Simulation summary

AgCd2GaTe4 [I-42m]
functional: r2SCAN+rVV10
rms displacement along one axis at 298 K (Ag): 0.176 Å
rms displacement along one axis at 298 K (Cd): 0.153 Å
rms displacement along one axis at 298 K (Ga): 0.125 Å
rms displacement along one axis at 298 K (Te): 0.129 Å

CuMg30AlO32 [P4/mmm]
functional: DFT (r2SCAN)
rms displacement along one axis at 298 K (Cu): 0.101 Å
rms displacement along one axis at 298 K (Mg): 0.063 Å
rms displacement along one axis at 298 K (Al): 0.060 Å
rms displacement along one axis at 298 K (O): 0.063 Å

Ca2Pd3Ge [R-3m]
functional: DFT (r2SCAN)
rms displacement along one axis at 298 K (Ca): 0.104 Å
rms displacement along one axis at 298 K (Pd): 0.090 Å
rms displacement along one axis at 298 K (Ge): 0.088 Å

EuCuSb [P6_3/mmc]
functional: DFT (r2SCAN)
rms displacement along one axis at 298 K (Eu): 0.098 Å
rms displacement along one axis at 298 K (Cu): 0.114 Å
rms displacement along one axis at 298 K (Sb): 0.090 Å